Calculated properties

CsCl-type CsH (Pm-3m) by r2SCAN => magnetic moment per atom 0.00 μ_B/atom